Calculations on an ErZn12/6H-SiC (000-1) stack with r2SCAN yield a specific interfacial energy of 1.89 J/m^2.
Calculations on a Bi/InGaAs2 (001) stack with r2SCAN yield a specific interfacial energy of 0.58 J/m^2.
With r2SCAN, we obtain for a NbB2/Ge (001) stack a specific interfacial energy of 1.53 J/m^2.
Calculations on Ca2N on ZnO(0001) with r2SCAN yield a specific interfacial energy of -4.81 J/m^2.
With r2SCAN, we obtain for a MoIr/GaN (0001) stack a specific interfacial energy of 2.30 J/m^2.
Calculations on a TiAl3/6H-SiC (0001) stack with r2SCAN yield a specific interfacial energy of 1.56 J/m^2.
Calculations on NiSi2 on InGaAs2(110) with r2SCAN yield a specific interfacial energy of 0.99 J/m^2.
Calculations on an AuAl2/Ge (001) stack with r2SCAN yield a specific interfacial energy of 0.95 J/m^2.
Calculations on a MoSi2/Si (001) stack, with Sr segregation with r2SCAN yield a specific interfacial energy of 1.53 J/m^2.
Calculations on a RhGe/4H-SiC (0001) stack with r2SCAN yield a specific interfacial energy of 1.40 J/m^2.
With r2SCAN, we obtain for a Gd5Si3/Si (001) stack, with W segregation a specific interfacial energy of 0.53 J/m^2.
Calculations on an YPt2/4H-SiC (000-1) stack with r2SCAN yield a specific interfacial energy of 1.02 J/m^2.
With r2SCAN, we obtain for Au2Ga on Si(111) a specific interfacial energy of 0.41 J/m^2.
Calculations on a Ru2Si/Si (111) stack, with Al segregation with r2SCAN yield a specific interfacial energy of 0.04 J/m^2.
Calculations on a LuSi/Ge (111) stack with r2SCAN yield a specific interfacial energy of 0.52 J/m^2.
With r2SCAN, we obtain for Rh2Si on ZnSe(001) a specific interfacial energy of 1.46 J/m^2.